Calculated properties

fcc Ca
functional: DFT-PBE
average DOS within approximately ±0.2 eV of the Fermi level: 1.309 states/eV per atom
Fermi velocity averaged over the Fermi surface: 3.905 10⁵ m/s
direction-averaged Drude plasma frequency: 4.276 eV
direction-averaged resistivity scaling figure of merit (ρ_0λ): 12.17 10⁻¹⁶ Ω m²

strontium iron osmium oxide Sr2FeOsO6 (space group Fm-3m, #225)
functional: DFT-PBEsol
remark: doubtful
magnetic moment: 0.22 μ_B/atom

sodium lanthanum tin oxide NaLaSn2O6 (space group Fm-3m, #225), at p = 12 GPa
functional: PET-MAD-S 1.6 (machine-learned potential)
B_0: 225 GPa

MnZnO2 (space group Pmc21), -1% biaxial strain in the (001) plane
functional: optB88-vdW
magnetic moment: 1.25 μ_B/atom